According to rSCAN, GeCSn14 in F-43m (remark: doubtful: it includes the strain energy of another functional's geometry) has a formation enthalpy of 0.2 eV/atom.

According to r²SCAN+D3(BJ), a sheet of Sn$_{3}$GeSe$_{8}$ in P2/m (2 ML) has an electron affinity (EA) of 5.5 eV.

According to DFT-r2SCAN, a (010)-oriented SnGeTe$_{2}$ surface in Cm (10.7 Å thick) has a computed energy band gap of 0.8 eV.

According to MEAM (force field), the (001) surface of Cu in Fm-3m (5.4 Å film) has an E$_{surf}$ of 1.4 J/m2. Experiment gives Cu (Fm-3m) a mean surface energy of 1.725 J/m² (crystal-vapour).

According to DFT-PBEsol, HfTiZr2O8 in C222 has a bulk modulus of 187 GPa.

According to DFT-PBEsol, a neutral V interstitial in V2NbTe6 in C2/m (27-atom cell) has an average DOS within approximately ±0.4 eV of the Fermi level of 0.616 states/eV per atom, a degree of spin polarisation around E$_{F}$ of 9.92 %, a net spin magnetic moment per cell of 2.429 μ_B and a maximum site-projected spin moment of 1.622 μ_B.

According to DFT-PBEsol, Mg2Cd2SeS3 in Cm has a bulk modulus of 57 GPa.

According to WC, Zr$_{3}$WCoRuSi$_{3}$ in Pm (remark: doubtful: it includes the strain energy of another functional's geometry) has a mixing enthalpy with respect to Amm2 Zr$_{3}$WRu$_{2}$Si$_{3}$ and Amm2 Zr$_{3}$WCo$_{2}$Si$_{3}$ of -0.271 meV per atom.

At the SevenNet-l3i5 (machine-learned potential) level, a (110)-oriented B2 NiAl surface (10.0 Å thick) shows an E$_{surf}$ of 1.5 J/m2.

At the DFT-PBEsol level, a (110)-oriented beta1-NiZn surface in P4/mmm (5.7 Å thick) shows a workfunction of 4.7 eV.

At the DFT (LDA) level, a substitutional antimony impurity at the germanium site (SbGe) (site 1 of 5) in Si$_{6}$CGe$_{5}$ in P3m1 (1 out of 15) shows an average DOS within approximately ±0.4 eV of the Fermi level of 0.110 states/eV per atom.

According to revPBE, Sc$_{2}$Zn$_{2}$AlInO$_{8}$ in Cm has a reciprocal of the direction-averaged inverse hole effective mass of 0.892 m_0.